First-principles data

| Formula | Space group | System | Method | Average DOS within approximately ±0.2 eV of the Fermi level [states/eV per atom] |
|---|---|---|---|---|
| Ni3Al4 | C2/m | +1% uniaxial strain along [001] | DFT-LDA | 0.471 |